First-principles data

In experiments on ZnS (phase not stated), the ionisation energy is 7.5 eV.
Task: estimate the PBEsol result for the wurtzite zinc sulfide (11$\bar{2}$0) surface (film 5.7 angstroms in thickness).
Answer: VBM depth below vacuum 6.2 eV

Task: estimate the PET-OMat-S (machine-learned potential) result for a neutral Au vacancy (VAu) in Au$_{2}$SrSe$_{4}$ in I4$_{1}$/a (supercell size: 28 atoms, reference: pure elements).
Answer: formation energy 1.5 eV

Q: What does PBEsol give for the ZrHfS$_{4}$ (100) surface in I$\bar{4}$m2 (film 5.1 angstroms in thickness)?
A: The calculated minimum direct band gap is 1.501 eV.

Q: What does revPBE give for C-site B (BC) in NbTiC$_{2}$ in R$\bar{3}$m (25% B-doped)?
A: The density of states within about 0.4 eV of the Fermi energy is 0.301 states/eV per atom.

Task: estimate the PBE0 result for the (11-20) surface of InGa2PAs2 in P3m1 (6.2 Å film).
Answer: E$_{vac}$ − E$_{CBM}$ 4.1 eV

Task: estimate the PBEsol result for the Sc$_{3}$Y$_{2}$N$_{5}$ (110) surface in I4/mmm (film 9.3 angstroms in thickness).
Answer: E$_{vac}$ − E$_{CBM}$ 3.2 eV

Task: estimate the PBEsol result for the Al$_{3}$Lu (0001) surface in P6$_{3}$/mmc (film 9.2 angstroms in thickness).
Answer: surface energy per unit area 1.4 J m⁻²

Task: estimate the PBE+D3(BJ) result for Te-site I (ITe) (site 2 of 4) in W$_{3}$NbSe$_{2}$S$_{2}$Te$_{4}$ in Pm (12.5% I-doped) (remark: doubtful: the average over energy may be far from the value at the Fermi level itself, and can even change the other way).
Answer: density of states within about 0.4 eV of the Fermi energy 0.325 states/eV per atom

Task: estimate the r2SCAN result for the L12 Fe$_{3}$Ge (111) surface (film 8.4 angstroms in thickness).
Answer: density of states within about 0.2 eV of the Fermi energy 0.716 states/eV per atom, spin polarization near E$_{F}$ -34.32 % and maximum site-projected spin moment 2.792 Bohr magnetons

Q: What does PBE give for Zr$_{3}$HfN$_{4}$ in Fmmm?
A: The volume is 12 Å^3/atom.

In the lab, InN (P63mc) shows an electron affinity of 5.8 eV (approximate value).
Q: What does PBE give for the zinc-blende indium nitride (110) surface (film 10.6 angstroms in thickness)?
A: The E$_{vac}$ − E$_{CBM}$ is 4.6 eV.

Q: What does PBEsol give for Zn$_{3}$MgO$_{4}$ in P3m1?
A: The lattice constant a is 3.251 Å, the c is 10.36 Å, the calculated density is 4.979 g cm⁻³, the ⟨d$_{NN}$⟩ is 1.973 Å and the Mg–neighbour distance averaged over the 4 closest atoms is 1.968 Å.